According to DFT (r2SCAN), the (100) InCuAg2Se4 surface in I-42m (3.6 Å film) has a mean nearest-neighbour distance of 2.414 Å, a distance between the top and bottom atomic planes of the slab of 2.113 Å and a minimum distance between any two atoms of 2.359 Å.

At the PET-OMAD-S (machine-learned potential) level, a neutral Te vacancy in SnHfS2Te2 in P-3m1 (24-atom cell, from the pure elements) (remark: doubtful: it includes the strain energy of another functional's geometry) shows a ΔE_f of 2.84 eV.

According to MACE-MPA-0 (machine-learned potential), the (110) surface of FeIr2Ni8 in C2/m (3.4 Å film) has a surface energy per unit area of 2.41 J/m².

According to MACE-MPA-0 (machine-learned potential), Au5Ag2In3 in C2/c has a G_VRH of 9.28 GPa, an E_Hill of 26.73 GPa, a Poisson's ratio from the Hill-averaged bulk and shear moduli of 0.440, a polycrystalline longitudinal elastic wave velocity v_l of 2.605 km s⁻¹, a polycrystalline shear wave velocity of 0.855 km s⁻¹ and a Debye temperature from elastic constants of 106.4 K.